{"formula": "ZrNiZnAl", "sg": "P-6m2", "xc": "HSE06", "average DOS within approximately ±0.2 eV of the Fermi level [states/eV per atom]": 0.247}
{"formula": "Ca2Ag3", "sg": "P-3m1", "xc": "GGA-PBEsol", "formation enthalpy [eV atom⁻¹]": -0.1}